Crystal	Space group	Case	Functional	Remark	Result
cubic perovskite BiAlO3	Pm-3m	-	PBEsol	-	volume per atom 11 Å3/atom
Mo2SSe3	-	sheet	LDA	doubtful	E_vac − E_CBM 4.3 eV
Au2AgSi	P-6m2, No. 187	at a pressure of 0.5 GPa	PET-OMAD-S (machine-learned potential)	-	volume per atom 19 Å3/atom
δ-TaN	-	-	WC	-	near-Fermi-level density of states (DOS, window half-width ≈ 0.4 eV) 0.399 states/eV per atom
LaMnAsBi	I4/mmm, No. 139	-	PET-OMat-S (machine-learned potential)	-	min. optical phonon freq. at Γ (imag. as negative) 54.35 1/cm
TiTaNb4N6	P3m1, No. 156	-	TPSS	-	near-Fermi-level density of states (DOS, window half-width ≈ 0.4 eV) 0.281 states/eV per atom
ZrTa2VN4	Cmmm	at 3 GPa	PW91	-	magnetic moment per atom 0.1 μB/atom
MgPbF6	P4/mmm	at 6 GPa	r2SCAN	-	(V − V0)/V0 -7.412 %
AlPS2Te2	C2, No. 5	-	HSE06@PBE	-	calculated direct band gap 1.206 eV
Zn2SSe	P3m1	-	PBE	-	calculated direct band gap 1.319 eV
NaAl2As2	R-3m	on the lattice of NaSn2As2	rev-vdW-DF2	-	near-Fermi-level density of states (DOS, window half-width ≈ 0.2 eV) 0.287 states/eV per atom; direction-averaged Drude plasma frequency 2.923 eV; bare in-plane plasma frequency ωp,ab 3.191 eV; c-axis unscreened plasma energy 2.296 eV; direction-averaged resistivity scaling figure of merit (ρ0λ) 34.89 10⁻¹⁶ Ω m²; bulk resistivity × MFP, basal plane 28.81 10⁻¹⁶ Ω m²
LaCrGe2	Cmcm, No. 63	-	PBEsol	-	near-Fermi-level density of states (DOS, window half-width ≈ 0.2 eV) 0.632 states/eV per atom; spin polarization near EF -13.79 %; largest on-site spin moment 2.725 Bohr magnetons